When Ru3Pt [#44] (+2.25% biaxial strain in the (001) plane, other dimensions held) is calculated with PET-OMAD-S (machine-learned potential), the E(ε) − E(0) is 30.07 meV atom⁻¹ and the average in-plane stress (σ_xx + σ_yy)/2 (tensile > 0) is 14.79 GPa. When Mn2OS [#11] (-1.6% biaxial strain in the (100) plane) is calculated with SevenNet-l3i5 (machine-learned potential) (remark: doubtful: it relaxed to a cell whose proportions differ from the given one's by over 8%), the E(ε) − E(0) is 4.816 meV atom⁻¹ and the average in-plane stress (σ_xx + σ_yy)/2 (tensile > 0) is -3.083 GPa. We ran GFN1-xTB (tight binding) on CoNi3Si8 [#221] (+1.5% biaxial strain in the (001) plane) and found that its E(ε) − E(0) is 1.406 meV atom⁻¹ and its average in-plane stress (σ_xx + σ_yy)/2 (tensile > 0) is 0.984 GPa. We ran GFN1-xTB (tight binding) on 2H-WSe2 [P63/mmc] (+1% uniaxial strain along [11-20]) and found that its E(ε) − E(0) is 1.022 meV atom⁻¹ and its applied uniaxial stress (σ > 0 for tension) is 1.709 GPa.